Computed values

HfNb3Si4 (Pm) | DFT (PBEsol) | mean distance from the Nb site to its 7 nearest neighbours: 2.655 Å
NbTi3Si4 (Pm) | DFT (PBE) | mean distance from the Nb site to its 7 nearest neighbours: 2.654 Å